DFT results

compound, case, theory, remark, result
arsenic vacancy near the HfO₂/GaAs(110) interface, "IF 1, upper (110) GaAs face against HfO₂, depth 0.9 Å in GaAs, NN: 3 Ga, 1 Hf", HISS, one site in one model; includes a wider rearrangement of the stack; not converged with the cell's size; the same calculation in HSE06 missed its lab check, U_eff (q = +2) -1.28 eV; U_eff (q = +1) 1.80 eV; U_eff (q = 0) -0.22 eV
"fluorinated monoclinic HfO2(-111), with 18.3 F per nm²", "C atom (bonded to 3 H and C) of intact adsorbed AlMe2(OiPr), coverage 0.76 per nm²", HSE06 ΔSCF on r²SCAN+rVV10 geometries, "not checked against measurements; the surface is metastable, as it has a lower form; a bond of the surface opens", C 1s core-level shift with respect to C bound to 3 H and one C in gas-phase dimethylaluminum isopropoxide (DMAI) 1.69 eV